compound  system  functional  remark  result
Mo(CH2CHCHCH2)2* → Mo(CH2CHCHCH2)* + CH2CHCHCH2* on Mo(110)  -  rev-vdW-DF2  this method puts whole depositions too far uphill  reaction energy (each species adsorbed separately) -0.13 eV
a-HfO2 with a surface OH coverage of 6.7 per nm²  reaction O-H* + Ru(cymene)(chd) → O-Ru(chd)(cymene·H)* (Ru(cymene)(chd) = (1,3-cyclohexadiene)(p-cymene)ruthenium), cell footprint 1.19 nm²  r²SCAN+rVV10  not checked against measurements; one patch of a glass that a learned potential made  reaction energy (from the separated reactants to the adsorbed products) -0.30 eV
dissociation of adsorbed CH3C(C)C(CH2)O into adsorbed CH3C(C)C(CH)O and H on Ru(0001)  -  optB88-vdW//rev-vdW-DF2  not checked against measurements  reaction energy (each species adsorbed separately) 0.14 eV
the reaction AlH(N(CH3)3)* → AlH* + N(CH3)3* on Co(0001)  -  r²SCAN+rVV10//rev-vdW-DF2  this method puts whole depositions too far uphill  reaction energy (each species adsorbed separately) 0.15 eV
a-SiO2 with a surface OH coverage of 4.1 per nm²  reaction [C4H10O3P]* + Mo(cht)(CO)3 → [C4H10O3P]Mo(cht)(CO)2* + CO (Mo(cht)(CO)3 = tricarbonyl(cycloheptatriene)molybdenum) at a full inhibitor layer of butylphosphonic acid (bound by BuPO3H2 + OH* → PC4H10O3* + H2O; 3.4 per nm²), less one molecule per cell,, cell footprint 1.45 nm²  r²SCAN+rVV10  not checked against measurements; one patch of a glass that a learned potential made; the slab has a lower form  reaction energy (from the separated reactants to the adsorbed products) 0.41 eV
Al2O3 with an amorphous structure  reaction Al-O + HF → Al-F + H-O of one molecule with one Al-O bond, lowest located in a site search for this bond type  rev-vdW-DF2 on r²SCAN+rVV10 geometries  the same calculation in r2SCAN+rVV10 missed its lab check on reaction energies; a learned potential made the glass; the search is unsure in glasses with a metal; the attacked bond doesn't fully break  reaction energy (from the free gas and the empty glass, negative if favourable) -1.37 eV
otherwise H-passivated 4H-SiC(000-1) surface with bilayer-high steps  reaction SiH2(g) → SiH2* (addition to dangling bonds; the Si atom bridges the two sites) at two neighbouring atoms of a step's edge (bare Si and bare Si), cell cross-section 2.62 nm² parallel to the surface  RPBE//r²SCAN+rVV10  not checked against measurements; a structure isn't fully relaxed; its electronic state is in doubt  reaction energy (from the separated reactants to the product) -3.64 eV
dissociation of adsorbed CH3C(C)O into adsorbed CH3CC and O on Cu(111)  -  r²SCAN+rVV10//rev-vdW-DF2  not checked against measurements  reaction energy (each species adsorbed separately) 0.09 eV
dissociation of adsorbed CH3CO into adsorbed CH3C and O on the Co/Si-terminated CoSi2(110) surface  -  optB88-vdW//rev-vdW-DF2  not checked against measurements  reaction energy (each species adsorbed separately) -1.16 eV
elementary step SiHI* → SiH* + I* over the silicon-terminated (021) facet of C49-phase TiSi2 (axis convention a < c < b)  -  RPBE//rev-vdW-DF2  not checked against measurements  reaction energy (each species adsorbed separately) -0.58 eV
silicon (100) surface, 2×1 dimer reconstruction, with one hydrogen atom on each dimer atom  reaction Mo(CO)6 → Mo(CO)5* + CO, cell footprint 1.18 nm²  optB88-vdW//r²SCAN+rVV10  not checked against measurements  reaction energy (from the separated reactants to the adsorbed products) 0.18 eV; reaction energy (from the separated reactants to the separated products) 0.43 eV; desorption energy of the gaseous product 0.25 eV
*RhH(PF3)2 + *H → *Rh(PF3)2 + *H2 on the mixed Al/Rh-terminated RhAl(110) surface  -  rev-vdW-DF2  this method puts whole depositions too far uphill  reaction energy (each species adsorbed separately) 0.23 eV
hydroxylated m-ZrO2(-111), OH_br density = 4.5 nm⁻² (br = bridging)  reaction O-H* + ZrCp(NMe2)3 → O-Zr(C5H5)(NMe2)2* + HNMe2 (first ligand exchange), cell cross-section 1.33 nm² parallel to the surface  HSE06-D3(BJ)//r²SCAN+rVV10  not checked against measurements  reaction energy (from the separated reactants to the separated products) -2.46 eV; reaction energy (from the separated reactants to the separated products, at the best site found) -3.24 eV; reaction energy (from the separated reactants to the adsorbed products, before desorption) -2.77 eV; desorption energy of the gaseous product 0.32 eV
the reaction Ni(tmeda)* → Ni(CH3N(CH3)CH2CHN(CH3)CH3)* + H* on Ni(111)  tmeda: tetramethylethylenediamine  r²SCAN+rVV10//rev-vdW-DF2  this method puts whole depositions too far uphill  reaction energy (each species adsorbed separately) 0.65 eV
BH3 + F → BH2 + HF reaction with all species adsorbed on W(110)  -  r²SCAN+rVV10//rev-vdW-DF2  not checked against measurements  reaction energy (each species adsorbed separately) 1.42 eV
the reaction cyclo[CCCH2CH2CCHCH2CH2]* → cyclo[CCCH2CH2CHCCH2CH]* + H* on Ir(211)  -  rev-vdW-DF2  not checked against measurements  reaction energy (each species adsorbed separately) -0.27 eV